DFT results

r2SCAN+rVV10 predicts that the band of the symmetric C-H stretch of CH3 bonded to Si (3 modes per cell) at the reacting site before the step O-SiMe3* + InMe3 → O-InMe2* + SiMe4 (earlier: SiMe3(NMe2) binds at O-H and loses NMe2 as HNMe2) on SiO2(101) (α-cristobalite, 4.9 single silanols/nm²) (slab model with a cell area of 1.6 nm²) has a mean length of the stretching bonds of 1.095 Å and a Cartesian force constant between the bond's two atoms (along the bond) of 30.0 eV/Å².